First-principles data

Formula; System; Theory; Remark; Mean magnitude of the ¹¹⁵In quadrupolar coupling constant C_Q over 7 sites where that atom is In [MHz]; ¹¹⁵In C_Q magnitude (min. of 7 In sites) [MHz]; Highest absolute value of C_Q(¹¹⁵In) across 7 sites occupied by indium [MHz]; Variability (1 SD) in the magnitude of the ¹¹⁵In QCC (C_Q) across 7 In-occupied sites [MHz]; Size of the quadrupole coupling C_Q of ¹¹⁵In, mean over the 3 sites where it's bonded to 4 O and 1 H [MHz]; Size of the quadrupole coupling C_Q of ¹¹⁵In, mean over the 4 sites where it's bonded to 5 O and 1 H [MHz]
non-crystalline In–Ga–Zn oxide with [In]:[Ga]:[Zn] = 2:1:3; nearest metal to an H on metal at an O vacancy holding two H (charge 0); HSE06 on r²SCAN geometries; "such values missed their lab check, which had only other elements; a learned potential made the glass"; 245; 117; 480; 120; 332; 179